First-principles data

Task: estimate the r2SCAN+rVV10 result for one Br atom on free-standing graphene with a divacancy rebuilt as three pentagons and three heptagons (where it lands).
Answer: absolute height relative to the sheet midplane 2.29 angstrom, Bader charge on Br -0.18 e, local moment of Br in the PAW sphere 0.00 μB, distance d(Br–C) from the guest Br to the sheet's closest C 2.12 angstrom, maximum displacement of the membrane atoms 0.30 angstrom and total magnetic moment 0.00 μB